DFT results

compound; method; density of states within about 0.2 eV of the Fermi level [states/eV per atom]
beta-tungsten carbide; HSE06; 0.463